Computed values

LDA predicts that the (100) surface of MgRb<sub>2</sub>CsBr<sub>5</sub> (Immm, orthorhombic) (5.2 Å thick film) has a conduction band minimum below the vacuum level of 1.45 eV.
r2SCAN+rVV10 predicts that the (100) surface of Ba3GeO (Pnma) (15.1 Å film) has a conduction band minimum below the vacuum level of 1.67 eV.
HSE06 predicts that the (100) surface of InAlSb2 (P-4m2) (11.2 Å film) has a conduction band minimum below the vacuum level of 3.94 eV.
HSE06 predicts that Se<sub>I</sub> (next to 1 Bi, 4 I, 4 O and 4 Y) in a sheet of BiYO<sub>2</sub>I<sub>2</sub> (1 of 8 replaced) (remark: doubtful) has a conduction band minimum below the vacuum level of 6.04 eV.
LDA predicts that the (100) surface of LiO3 (Imm2) (5.4 Å film) has a conduction band minimum below the vacuum level of 5.03 eV.
r2SCAN+SOC gives the (10-10) surface of ordered Sn<sub>0.25</sub>Si<sub>0.25</sub>Ge<sub>0.5</sub> (P-3m1, trigonal) (10.7 Å layer with hydrogen surface passivation) a conduction band minimum below the vacuum level of 3.91 eV.
LDA predicts that an isolated sheet of CuC<sub>2</sub>NH<sub>2</sub>Br has a conduction band minimum below the vacuum level of 3.99 eV.
r2SCAN predicts that the (11-20) surface of ordered Hg<sub>0.5</sub>Zn<sub>0.5</sub>O (R-3m, rhombohedral) (4.8 Å thick film) has a conduction band minimum below the vacuum level of 4.05 eV.
MS-PBEl predicts that the (100) surface of BiSr<sub>2</sub>RbO<sub>5</sub> (Immm, orthorhombic) (8.5 Å thick film) has a conduction band minimum below the vacuum level of 2.38 eV.
PBEsol+D3 gives an isolated sheet of As<sub>2</sub>Se<sub>3</sub> a conduction band minimum below the vacuum level of 4.75 eV.
WC gives the (110) surface of chalcopyrite CuBSe<sub>2</sub> (I-42d, tetragonal) (3.7 Å thick film) a conduction band minimum below the vacuum level of 3.69 eV.
r2SCAN+D3(BJ)-ATM gives the (100) surface of Li2BaGeO4 (I-42m) (10.8 Å film) a conduction band minimum below the vacuum level of 2.43 eV.
HSE06 gives the (10-10) surface of Pb4S2SeTe (R-3m) (5.0 Å film) a conduction band minimum below the vacuum level of 3.72 eV.
HSE06 gives the (10-10) surface of Rb2LiRhBr6 (P-3m1) (6.3 Å film) a conduction band minimum below the vacuum level of 3.22 eV.
r2SCAN predicts that the (11-20) surface of Ga4AlP3As2 (R3m) (7.8 Å film) has a conduction band minimum below the vacuum level of 4.07 eV.
MS0 gives the (110) surface of ordered Rb<sub>0.2</sub>K<sub>0.8</sub>F (C2/m, monoclinic) (10.8 Å thick film) a conduction band minimum below the vacuum level of 0.75 eV.
r2SCAN+D3(BJ)-ATM predicts that the (11-20) surface of ZnCaOS (P6<sub>3</sub>mc, hexagonal) (3.7 Å thick film) has a conduction band minimum below the vacuum level of 2.11 eV.
r2SCAN+rVV10 predicts that the (11-20) surface of SnPbSSe (R3m, rhombohedral) (10.5 Å thick film) (remark: doubtful: the cells may differ in a second way, such as a distortion that only some of them made, so their differences needn't come from the stated change) has a conduction band minimum below the vacuum level of 3.80 eV.
BEEF-vdW gives an isolated sheet of In<sub>2</sub>Po<sub>5</sub> a conduction band minimum below the vacuum level of 3.96 eV.
r2SCAN+rVV10 gives Pb substituting for Sn (next to 4 S and 2 Se) in a sheet of HfSn2S3Se3 (25% Pb) a conduction band minimum below the vacuum level of 5.97 eV.
r2SCAN+D3(BJ) gives the (001) surface of Ca<sub>2</sub>SrTe<sub>3</sub> (Immm, orthorhombic) (13.6 Å thick film) a conduction band minimum below the vacuum level of 2.93 eV.
r2SCAN predicts that the (110) surface of PdRb<sub>2</sub>F<sub>3</sub>Br (Amm2, orthorhombic) (5.4 Å thick film) (remark: doubtful: the cells may differ in a second way, such as a distortion that only some of them made, so their differences needn't come from the stated change) has a conduction band minimum below the vacuum level of 3.38 eV.
HSE06+D3 predicts that a sheet of Sc2S3 (P-3m1) (1 layer) has a conduction band minimum below the vacuum level of 4.73 eV.
PBEsol gives the (0001) surface of rhombohedral NdOF (R-3m, rhombohedral) (13.0 Å thick film) (remark: doubtful: the run may have ended in a false, metastable or unconverged electronic or spin state) a conduction band minimum below the vacuum level of 3.83 eV.
PBEsol gives the (100) surface of KCdAs (P4/nmm) (11.3 Å film) a conduction band minimum below the vacuum level of 3.20 eV.
WC predicts that the (0001) surface of In2Te (P-3m1) (5.5 Å film) has a conduction band minimum below the vacuum level of 3.47 eV.
PBEsol predicts that the (110) surface of ordered PbS<sub>0.25</sub>Se<sub>0.5</sub>Te<sub>0.25</sub> (P4/mmm, tetragonal) (15.4 Å thick film) has a conduction band minimum below the vacuum level of 4.00 eV.
BEEF-vdW predicts that the (010) surface of BaCu2Te2 (Pnma) (4.4 Å film) has a conduction band minimum below the vacuum level of 2.99 eV.
r2SCAN+SOC predicts that the (010) surface of CdHg4ZnS6 (Cm) (18.4 Å film) has a conduction band minimum below the vacuum level of 5.09 eV.
PBEsol gives the (010) surface of Li2TlCl3 (Immm) (5.1 Å film) a conduction band minimum below the vacuum level of 2.42 eV.
r2SCAN gives the (010) surface of In<sub>2</sub>ScN<sub>3</sub> (Immm, orthorhombic) (7.0 Å thick film) a conduction band minimum below the vacuum level of 3.33 eV.
HSE06 predicts that the (010) surface of In<sub>2</sub>Rb<sub>2</sub>As<sub>2</sub>O (C2/m, monoclinic) (8.6 Å thick film) has a conduction band minimum below the vacuum level of 2.87 eV.